hybrid DFT (HSE06) gives orthorhombic Sr₂Fe₃O₅ (space group #65) a magnetization M of 1.20 μ_B/atom. vdW-DF-C09 gives orthorhombic FeRhCu₄ (space group #38) a magnetization M of 0.53 μ_B/atom. PBEsol+U gives tetragonal GdSeF (space group #129) a magnetization M of 2.33 μ_B/atom. DFT (r2SCAN) gives NbWCr2 (space group Fm-3m) (on the lattice of VWCr2) a magnetization M of 0.01 μ_B/atom. WC gives tetragonal Mn₂FeCoAl₈ (space group #139) a magnetization M of 0.22 μ_B/atom. DFT-PBEsol gives monoclinic YSc₂Rh₃Ni₆ (space group #12) a magnetization M of 0.17 μ_B/atom. hybrid DFT (HSE06) gives Cs2KCuF6 (space group Fm-3m) (-0.8% biaxial strain in the (111) plane) a magnetization M of 0.20 μ_B/atom. DFT (r2SCAN) gives monoclinic MgV₂I₆ (space group #12) a magnetization M of 0.67 μ_B/atom. Experimentally, MnAu2 (I4/mmm) has a saturation moment per atom of 1.16 μB (tetragonal, in a saturating field, field-induced ferromagnetic state, extrapolated to infinite field and 0 K, magnetization). DFT (LDA) predicts that tetragonal MnAu₂ (space group #139) has a magnetization M of 1.26 μ_B/atom. WC predicts that cubic ScCuCoGa (space group #216) (keeping the ScIrCoGa lattice) has a magnetization M of 0.00 μ_B/atom. AM05 predicts that trigonal CrMoSi₄C₆ (space group #156) has a magnetization M of 0.16 μ_B/atom. PBEsol+SOC gives Co4Ni3Pt3Cu2 (space group I4/mmm) a magnetization M of 0.82 μ_B/atom.